Calculated properties

Within r2SCAN, interstitial Mn in ZrSiO4 in I41/amd (remark: a lower state may be missing) is found to have an on-site magnetic moment of Mn in the +4 charge state, integrated over the PAW sphere of 2.73 Bohr magnetons, an on-site magnetic moment of Mn in the +3 charge state, integrated over the PAW sphere of 3.60 Bohr magnetons, an on-site magnetic moment of Mn in the +2 charge state, integrated over the PAW sphere of 4.36 Bohr magnetons, an on-site magnetic moment of Mn in the +1 charge state, integrated over the PAW sphere of 3.85 Bohr magnetons and an on-site magnetic moment of Mn in the 0 charge state, integrated over the PAW sphere of 3.53 Bohr magnetons.